compound & system & method & remark & net spin moment of the cell [μB] & largest spin moment on one atom [μB] \\
\hline
spinel manganese dioxide & F$_{i}^{×}$, 24-atom cell & r2SCAN+rVV10 & not the ground state & 25 & 2.717 \\